## O diffusion along the Σ13 (431)[-111] symmetric tilt grain boundary in bcc Mo
GGA-PBEsol results
remark: the same calculation in r2SCAN missed its lab check
segregation energy from its most stable site in bulk Mo (negative if bound): -2.28 eV